First-principles data

rutile-type nickel fluoride
functional: r²SCAN+U
mean linear thermal expansion at 300 K in the full quasi-harmonic approximation by r2SCAN+U: 7.9 10⁻⁶/K
share of the positive part of the expansion at 300 K that modes with a negative Grüneisen parameter cancel, by r2SCAN+U: 12 %
observed: linear thermal expansion coefficient 9 10⁻⁶/K (rutile, along c, 298 K)